DFT results

- WThSi2 [Pnma, orthorhombic]: r2SCAN+rVV10 D_calc 10.37 g/cm³, E_coh per atom 6.59 eV per atom, total DOS at the Fermi energy 0.47 per eV per atom